At the r²SCAN+rVV10 level, the etch step (*O)SiF3 + HF(g) + H2O(g) → *OH + H2O(g) + SiF4(g) (HF breaking the last Si-O back bond, with H2O as the proton's relay; once the site has reacted with 1 HF) on fluorine-terminated (0001) surface of α-quartz SiO2 (9.7 F atoms per nm²) (1.44 nm² cell) (remark: the saddle covers only a later part of the step; charges from the smooth valence density) shows a Bader charge QB (reacting Si, TS) of 3.31 e and a Bader charge QB (reacting F, TS) of -0.84 e.